| compound | symmetry | case | functional | remark | result |
|---|---|---|---|---|---|
| N₆Ta₃Ti₂W | P3, No. 143 | ε_biax = -1.2% in the (0001) plane | LDA | - | density of states within about 0.4 eV of the Fermi energy 0.131 states/eV per atom; ΔE vs. the undeformed cell 7.061 meV per atom; half-trace of the in-plane stress tensor (compression negative) -9.122 GPa |
| O₈Ti₃W | C2/m, No. 12 | +2% biaxial strain parallel to (001), zero out-of-plane strain | LDA | - | density of states within about 0.4 eV of the Fermi energy 0.553 states/eV per atom; largest local magnetic moment (spin contribution) 0.002 μB |
| Al₁₀NbW | P312, No. 149 | ε_biax = +1.5% in the (0001) plane | revTPSS | doubtful | density of states within about 0.4 eV of the Fermi energy 0.315 states/eV per atom |
| CGe₁₁ | P3m1, No. 156 | ε_biax = +0.8% in the (0001) plane | SCAN | - | density of states within about 0.4 eV of the Fermi energy 0.077 states/eV per atom |